{"compound": "perovskite polymorph of SrTiO₃", "system": "R3c, cell relaxed at zero pressure, pseudocubic frame with a ≤ b ≤ c", "method": "GGA-PBEsol", "remark": "the same calculation in r2SCAN+rVV10 missed its lab check; functionals disagree on whether it's polar; the soft mode is very sensitive to the pseudopotentials; the cell is polar, so this may be a frozen ferroelectric's response; its symmetry isn't settled; omits the quantum motion that keeps real SrTiO3 non-polar", "relative contribution of the soft mode to the lattice dielectric constant along a": 0.39, "relative contribution of the soft mode to the lattice dielectric constant along b": 0.39, "fraction of the c-axis ionic permittivity due to the soft mode": 0.39}
{"compound": "rutile TiO2 with 1 Pb for Ti and 2 F for O in 16 formula units", "system": "lowest arrangement found, stress-free, space group C2, the ideal rutile cell's axes a ≤ b", "method": "LDA", "remark": "the same calculation in r2SCAN+rVV10 missed its lab check; the rutile cell can't hold a distortion that may lower it; the gap is narrow, which makes responses unsure; undoped rutile TiO2 comes out much too soft", "relative contribution of the soft mode to the lattice dielectric constant along a": 0.11, "relative contribution of the soft mode to the lattice dielectric constant along b": 0.11, "fraction of the c-axis ionic permittivity due to the soft mode": 0.48}
{"compound": "r-TiO₂ (rutile phase)", "system": "(101) film at 0% biaxial strain, space group I212121, the ideal rutile cell's axes", "method": "GGA-PBEsol", "remark": "the same calculation in r2SCAN+rVV10 missed its lab check; its symmetry isn't settled; r2SCAN+rVV10 missed a lab check of how strain shifts anatase's soft mode; undoped rutile TiO2 comes out much too soft", "relative contribution of the soft mode to the lattice dielectric constant along a": 0.92, "relative contribution of the soft mode to the lattice dielectric constant along b": 0.93}